DFT results

With r²SCAN, we obtain for Ti2RhSi2 (C2/m) a minimum distance between any two atoms of 2.302 Å.
Calculations on MgSbSe2I (No. 12) with HSE06 yield a minimum distance between any two atoms of 2.582 Å.